Calculated properties

At the r²SCAN level, SrCdWMoO8 (No. 82) shows an electron effective mass m* of 1.05 m0.
At the PBEsol level, Be4CdSSe4 (No. 44) (remark: doubtful) shows an electron effective mass m* of 0.37 m0.
According to r²SCAN+D4, Al8P7As (No. 160) has an electron effective mass m* of 0.32 m0.
At the LDA level, BeAl2SiN4 (No. 121) shows an electron effective mass m* of 0.37 m0.
According to r²SCAN+rVV10, Ge2SO3 (P21) has an electron effective mass m* of 0.43 m0.
According to HSE06, BaCaOTe (No. 186) has an electron effective mass m* of 0.35 m0.
According to r²SCAN+D3(BJ), Y2InGaN4 (No. 38) has an electron effective mass m* of 0.23 m0.
At the AK13 level, RbNaZnO2 (No. 12) shows an electron effective mass m* of 0.50 m0.